{"compound": "free-standing (210) slab of antipolar orthorhombic (Pbca) HfO2 with 3 cation layers", "system": "Miller indices referred to a 10.0 × 5.2 × 5.0 Å cell, clean surface", "method": "r2SCAN+rVV10", "remark": "not checked against measurements; it may have no barrier to the lower form; only metastable", "magnitude of the lateral cation–anion polar displacement at the film's mid-thickness [Å]": 0.083, "out-of-plane polar displacement of cations relative to anions at the film centre (magnitude) [Å]": 0.071}